First-principles data

Task: estimate the r2SCAN result for sodium in tungsten at 850 K.
Answer: ΔG_seg (bulk → GB) -1.221 eV, minimum segregation energy -1.445 eV and solute relaxation volume 0.799 Å³